## ScGaO3 (No. 185)
DFT (r2SCAN) results
magnetic moment: 0.00 μ_B/atom

## ordered Cs0.75Rb0.25O2 (No. 121)
DFT (r2SCAN) results
volume per atom: 24.3 Å^3/atom

## Gd3GaN (Pm-3m), (110) surface
DFT (r2SCAN) results
WF: 2.66 eV

## Tm5Rh4Ge10 (No. 127), (2 2 1)-oriented surface
BEEF-vdW, on RPBE's structures results
energy of adsorption Ead of hydrogen at the BEEF-vdW level: -0.72 eV
BEEF-vdW adsorption energy of CO: -1.44 eV
BEEF-vdW adsorption energy difference E_ads(H) − E_ads(CO): 0.73 eV

## SrCd2Cl6 (No. 162)
G0W0 with the Bethe-Salpeter equation (from r2SCAN) results
remark: estimated for the indirect exciton, with the direct one at 5.96 eV
calculated optical gap E_opt from G_0W_0 plus the Bethe-Salpeter equation: 5.68 eV

## TlBi24Ga7O48 (No. 8)
r2SCANh results
calculated band gap with SOC: 2.92 eV
volumetric mass density: 8.66 g/cm3
energy above the lowest-energy combination of other phases: 71 meV/atom

## IrPTe (Pbca)
DD-RSH-CAM with spin-orbit coupling results
calculated band gap Eg: 1.34 eV

## CaCoGe2O6 (C2/c)
DFT (r2SCAN) results
volume per atom: 11.9 Å^3/atom

## CaBi2Se2F4 (I4/mmm)
r2SCAN+U, scaled to measurement results
r2SCAN+U-derived photon energy of Mn(II) emission: 2.32 eV

## CaHfRh4Si4 (No. 123)
DFT (r2SCAN) results
rigidity modulus: 92 GPa
Young's modulus E: 232 GPa

## Ti2W (No. 164)
DFT (r2SCAN) results
formation energy: 0.01 eV atom⁻¹

## Na8TbPaMo8O32 (I-4)
hybrid DFT (HSE06) results
remark: 4f levels left out
calculated lowest direct bandgap: 4.69 eV

## Cu2CdSnSe2S2 (C2)
r2SCAN+rVV10 results
formation energy: -0.48 eV atom⁻¹

## In3AsSe3 (No. 25)
DFT (r2SCAN) results
volumetric mass density: 5.18 g/cm3
energy above the lowest-energy combination of other phases: 13 meV/atom
cohesive energy Ec: 3.11 eV atom⁻¹

## Cr3Si-type trimolybdenum silicide, (1 1 0)-oriented surface
r2SCAN+rVV10 results
surface formation energy: 3.10 J m-2

## AgScSe2 (No. 164)
r2SCAN+rVV10 results
volume per atom: 21.5 Å^3/atom

## CaNiSi2O6 clinopyroxene
r2SCAN+U+rVV10 results
rigidity modulus: 72 GPa
Young's modulus E: 183 GPa

## Rb2CdSnTe4 (I-42m)
DFT (r2SCAN) results
calculated band gap Eg: 1.18 eV

## V2IrC (No. 194)
DFT (r2SCAN) results
formation energy: -0.62 eV atom⁻¹

## TaNi9Sb2 (No. 123)
DFT (r2SCAN) results
calculated band gap Eg: 0.00 eV

## MgTiN2 (No. 166), (11-20)-oriented surface
r2SCAN+rVV10 results
semi-local DFT ionization potential (IP): 4.26 eV
electron affinity (semilocal DFT): 3.64 eV

## MgCN2 (magnesium cyanamide) (No. 166)
derived from HSE06, and from the study of self-trapping (r2SCAN, with the carrier's self-interaction removed), with any spin-orbit correction results
calculated bandgap with any SOC correction, minus the depth of the hole polaron level: 3.81 eV

## CaAl2Si2-type BaMg2As2 (P-3m1)
DFT (r2SCAN) results
ΔE for the lowest-energy site swap of two unlike atoms: 3.23 eV

## Cu2CdSiSe4 (No. 31), temperature: 300
r2SCAN+rVV10 results
lattice thermal conductivity along the c axis at 300 K (BTE, r2SCAN): 3.18 W/m·K